First-principles data

SnPd5Sc in P4/mmm | r²SCAN | N_3d(EF) of Sc in states/(eV·Sc atom) 0.25 | N_4d(EF) of Pd in states/(eV·Pd atom) 0.068 | N_5s(EF) of Sn in states/(eV·Sn atom) 0.070 | N_5p(EF) of Sn in states/(eV·Sn atom) 0.28
Sc8Si3AsTe4 in R-3m | r²SCAN | N_3d(EF) of Sc in states/(eV·Sc atom) 0.34 | N_3p(EF) of Si in states/(eV·Si atom) 0.082 | N_4s(EF) of As in states/(eV·As atom) 0.001 | N_4p(EF) of As in states/(eV·As atom) 0.033 | N_5s(EF) of Te in states/(eV·Te atom) 0.001 | N_5p(EF) of Te in states/(eV·Te atom) 0.056
CaLaPdGe2 in C2/m | r²SCAN | N_3d(EF) of Ca in states/(eV·Ca atom) 0.26 | N_5d(EF) of La in states/(eV·La atom) 0.62 | N_4f(EF) of La in states/(eV·La atom) 0.053 | N_4d(EF) of Pd in states/(eV·Pd atom) 0.22 | N_4s(EF) of Ge in states/(eV·Ge atom) 0.011 | N_4p(EF) of Ge in states/(eV·Ge atom) 0.36
In4MnCaSe8 in R3m | r2SCAN+rVV10 | N_3d(EF) of Ca in states/(eV·Ca atom) 0.012 | N_3d(EF) of Mn in states/(eV·Mn atom) 0.12 | N_5s(EF) of In in states/(eV·In atom) 0.007 | N_5p(EF) of In in states/(eV·In atom) 0.003 | N_4p(EF) of Se in states/(eV·Se atom) 0.047
Zn4Pt2Ba3 in C2/m | r²SCAN | N_5d(EF) of Ba in states/(eV·Ba atom) 0.90 | N_5d(EF) of Pt in states/(eV·Pt atom) 0.18 | N_3d(EF) of Zn in states/(eV·Zn atom) 0.008
In2BiTeO8 in Cmmm | r²SCAN | N_2p(EF) of O in states/(eV·O atom) 0.11
Pt3RhZr2Si4 in P-4m2 | r²SCAN | N_4d(EF) of Zr in states/(eV·Zr atom) 0.37 | N_4d(EF) of Rh in states/(eV·Rh atom) 0.41 | N_5d(EF) of Pt in states/(eV·Pt atom) 0.13 | N_3p(EF) of Si in states/(eV·Si atom) 0.12
TiZrSe3 in C2/m | r²SCAN | N_4d(EF) of Zr in states/(eV·Zr atom) 0.52 | N_3d(EF) of Ti in states/(eV·Ti atom) 1.22 | N_4p(EF) of Se in states/(eV·Se atom) 0.11